When an O atom (bonded to 2 In and 2 Ga; 2.44 Å from the defect) at interstitial H (charge +1; as a hydroxyl; nearest metals Ga at 2.3 Å, Ga at 2.4 Å, Ga at 2.6 Å, Zn at 2.7 Å and In at 2.7 Å) in amorphous InGaZnO_x (In/Ga/Zn molar ratio 2/2/1) is calculated with HSE06 on r2SCAN geometries (remark: such values missed their lab check; a learned potential made the glass), the oxygen-17 quadrupolar coupling C_Q is -2.75 MHz.

We ran r2SCAN + T-matrix and Boltzmann transport on Nb incorporated on the Al sublattice in α-Al2O3 (isotropic average, -1 charge state, 3 unpaired spins, electron-phonon scattering not included) (remark: this method missed its lab check on dopants that give free carriers; the defect's scattering is probably a little low; leaves out scattering by the defect's spin or reorientation) and found that its critical defect concentration for a 10% drop in κL at 300 K is 2.1e+19 per cm³ and its critical defect concentration for a 50% drop in κL at 300 K is 3.6e+20 per cm³.